First-principles data

PBEsol on HSE06 geometries gives the (Si_{Ga}–F_{i}) defect complex in ZnGaInO4 (space group P2/m) (Ga and Zn ordered in rows, charge +1, spin 1/2, about C1 symmetry, nucleus: F with 1 Ga at 1.84 Å and 1 Zn at 1.95 Å, part of the defect, 2.29 Å from the atom with the most spin) (remark: a lower, rearranged state exists; in a test radical the isotropic part was over 25% off the all-electron value) an isotropic part of the fluorine-19 hyperfine coupling of 93.5 MHz and a ¹⁹F dipolar hyperfine coupling T (A∥ = A_iso + 2T) of 86.3 MHz.
r²SCAN on HSE06 geometries predicts that F_{C} in 3C-SiC (3C polytype, charge +2, spin 1/2, about C3v symmetry, nucleus: F with 1 Si at 1.82 Å, part of the defect, 2.35 Å from the atom with the most spin) (remark: probably depends on the cell's size; in a test radical the isotropic part was over 25% off the all-electron value) has an isotropic part of the fluorine-19 hyperfine coupling of 1032 MHz and a ¹⁹F dipolar hyperfine coupling T (A∥ = A_iso + 2T) of 4.60 MHz.
DD-PBE0 on HSE06 geometries gives the (F_{O}–F_{O}) defect complex in alpha-quartz SiO2 (space group P3_221) (charge +1, spin 1/2, about C1 symmetry, nucleus: F with 1 Si at 1.59 Å, part of the defect, 2.68 Å from the atom with the most spin) (remark: this charge is never the stable one) an isotropic part of the fluorine-19 hyperfine coupling of 526 MHz, a ¹⁹F dipolar hyperfine coupling T (A∥ = A_iso + 2T) of 170 MHz and a net unpaired spin inside the atomic Voronoi polyhedron of 0.107 electrons.
HSE06 predicts that the (F_{O}–N_{O}) defect complex in baddeleyite-type HfO2 (charge +1, spin 1/2, on the O site with 3 Hf at a mean 2.08 Å and the O site with 3 Hf at a mean 2.08 Å, about C1 symmetry, nucleus: F with 3 Hf at 2.17 to 2.28 Å and 1 O at 2.48 Å, part of the defect, 2.76 Å from the atom with the most spin) (remark: this charge is never the stable one; in a test radical the isotropic part was over 25% off the all-electron value) has an isotropic part of the fluorine-19 hyperfine coupling of 21.5 MHz and a ¹⁹F dipolar hyperfine coupling T (A∥ = A_iso + 2T) of 12.3 MHz.
DD-PBE0 on HSE06 geometries gives the (F_{O}–V_{O}) defect complex in corundum (Al2O3) (charge 0, spin 1/2, about C1 symmetry, nucleus: F with 3 Al at 1.77 to 2.07 Å, part of the defect, 2.53 Å from the atom with the most spin) an isotropic part of the fluorine-19 hyperfine coupling of 1151 MHz, a ¹⁹F dipolar hyperfine coupling T (A∥ = A_iso + 2T) of 77.5 MHz and a net unpaired spin inside the atomic Voronoi polyhedron of 0.087 electrons.
r²SCAN on HSE06 geometries predicts that the (Ge_{In}–F_{i}) defect complex in bixbyite In2O3 (charge +1, spin 1/2, on the In site with 6 O at a mean 2.18 Å, about C1 symmetry, nucleus: F with 2 In at 2.10 to 2.14 Å and 1 O at 2.34 Å, part of the defect, 2.34 Å from the atom with the most spin) (remark: a lower, rearranged state exists; in a test radical the isotropic part was over 25% off the all-electron value) has an isotropic part of the fluorine-19 hyperfine coupling of 88.1 MHz and a ¹⁹F dipolar hyperfine coupling T (A∥ = A_iso + 2T) of 115 MHz.
DD-PBE0 on HSE06 geometries gives the (F_{O}–V_{Ga}) defect complex in β-Ga2O3 (space group C2/m) (charge +1, spin 3/2, on the Ga site with 4 O at a mean 1.84 Å and the O site with 3 Ga at a mean 1.91 Å, about Cs symmetry, nucleus: F with 2 Ga at 1.96 Å, part of the defect, 3.06 Å from the atom with the most spin) (remark: the ground state is unsure) an isotropic part of the fluorine-19 hyperfine coupling of 0.20 MHz, a ¹⁹F dipolar hyperfine coupling T (A∥ = A_iso + 2T) of 2.44 MHz and a net unpaired spin inside the atomic Voronoi polyhedron of 0.003 electrons.
r²SCAN on HSE06 geometries gives F_{i} in alpha-GaN (charge 0, spin 1/2, about Cs symmetry, nucleus: F with 1 Ga at 1.87 Å and 1 N at 2.14 Å, part of the defect, 2.14 Å from the atom with the most spin) (remark: this charge is never the stable one; in a test radical the isotropic part was over 25% off the all-electron value) an isotropic part of the fluorine-19 hyperfine coupling of 337 MHz and a ¹⁹F dipolar hyperfine coupling T (A∥ = A_iso + 2T) of 154 MHz.
r²SCAN on HSE06 geometries gives Sn on Si's site next to interstitial F in diamond cubic Si (space group Fd-3m) (charge 0, spin 1/2, about Cs symmetry, nucleus: F with 1 Si at 1.66 Å and 1 Sn at 2.20 Å, part of the defect, 2.2 Å from the atom with the most spin) (remark: this charge is never the stable one; probably depends on the cell's size; in a test radical the isotropic part was over 25% off the all-electron value) an isotropic part of the fluorine-19 hyperfine coupling of 198 MHz and a ¹⁹F dipolar hyperfine coupling T (A∥ = A_iso + 2T) of 5.05 MHz.